DFT results

According to r2SCAN molecular dynamics, one impact of a neutral 35 eV Ar atom on clean Si(100) surface with the p(2×2) buckled-dimer reconstruction (incident along the normal, on a line that passes 1.79 Å from Si at the top and 0.84 Å from Si 1.4 Å below the top, slab at 0 K, depths below the host's highest atom, negative above it) (remark: one trajectory, not a mean) has a gain in potential energy (at 429.7 fs) of 15.44 eV and a gain in potential energy (at 513.7 fs) of 13.59 eV.